First-principles data

Q: What does GGA-PBEsol give for Fe substituting for Cu in TaNb4Cu4Si4 (space group I4/m) (1 in 8)?
A: The N(E) within ~0.4 eV of E<sub>F</sub> is 0.432 states/eV per atom, the spin polarization near the Fermi level is -12.74 %, the M<sub>tot</sub> per cell is 1.942 μ_B and the maximum site-projected spin moment is 1.682 μ_B.

Task: estimate the SCAN+rVV10 result for a substitutional Ag impurity at the Rh site (Ag<sub>Rh</sub>) in Al<sub>2</sub>Rh<sub>4</sub>FeMn (space group P4/mmm, tetragonal) (substitution level 1/16).
Answer: N(E) within ~0.4 eV of E<sub>F</sub> 0.272 states/eV per atom, spin polarization near the Fermi level -6.21 %, M<sub>tot</sub> per cell 35.68 μ_B and maximum site-projected spin moment 3.934 μ_B